compound & space group & functional & N(E) within ~0.2 eV of E$_F$ [states/eV per atom] & spin polarisation in the vicinity of the Fermi level [%] & largest atomic spin magnetic moment [Bohr magnetons] \\
\hline
GdPdTl & P$\bar{6}$2m, No. 189 & HISS & 0.439 & -8.85 & 7.191 \\